compound, space group, theory, crystal density [g/cm³], energy above the lowest-energy combination of other phases [meV atom⁻¹], cohesive energy of the solid [eV atom⁻¹], DOS(EF) [per eV per atom]
MoOsB2C, P6_3mc, DFT (PBE), 11.03, 226, 7.09, 0.31